Computed values

CsBa6TiRu4O18 (P-3m1); r2SCAN+rVV10; cell volume per atom 15.6 Å3/atom
CaMg8Hg22RuSe32 (P-42m); r2SCAN+rVV10; cell volume per atom 28.1 Å3/atom
Mo3Ni20B6 (C2/m), (20-1) surface, no spin; r2SCAN; work function 4.92 eV
GdY7Si8O28 (P2); r2SCAN; G 61 GPa; Young's modulus of elasticity 162 GPa
Sr16PdSn7O32 (P2/m); r2SCANh; calculated fundamental gap including spin–orbit effects 3.28 eV; mass per unit volume 5.80 g/cc; formation energy ΔE_cp relative to the most competing phases 8 meV per atom
BaTa2O6 (Cmcm); r2SCAN (remark: without LO-TO splitting); maximum zone-center phonon frequency (no LO-TO splitting) 918 cm⁻¹
MnV2O7 (Pa-3); r2SCAN+U; cell volume per atom 14.4 Å3/atom
KPt3In5Ga (Pmmn); r2SCAN+rVV10; mass per unit volume 8.88 g/cc; cohesive energy 4.04 eV per atom; Fermi-level density of states 0.361 per eV per atom
Be27PoS26 (F-43m); r2SCAN; cell volume per atom 14.8 Å3/atom
Ba2RuTaO6 (Fm-3m), (111) surface; r2SCAN; surface energy per unit area 1.51 J m⁻²
Dy(CN2)F (Cmcm), point defect B_C; the study of a defect (r2SCAN, against HSE06's band edges, with one trapped carrier's self-interaction removed); dopant formation energy at mid-gap 1.56 eV
MgGeSeCl2 (P3m1); r2SCAN; mass per unit volume 3.14 g/cc; formation energy ΔE_cp relative to the most competing phases 32 meV per atom; cohesive energy 3.50 eV per atom
Sc2Hf3Pt3Cu2Sn5 (C2), (10-2) surface; r2SCAN; surface energy per unit area 1.79 J m⁻²
KS9 (C2); r2SCAN+rVV10; G 5 GPa; Young's modulus of elasticity 13 GPa
ilmenite-type ZnGeO3 (R-3); r2SCAN+U, scaled to measurement; r²SCAN+U emission energy E_em of Mn²⁺ 1.87 eV
Ni3N (Cmmm); r2SCAN; cell volume per atom 9.8 Å3/atom